DFT results

r2SCAN predicts that Rh5Ni3 [Cmmm, #65] has a formation energy of 0.04 eV per atom.